[r²SCAN+U] LaCeLu2O6 [Pmc21]: volume = 14.5 Å³ per atom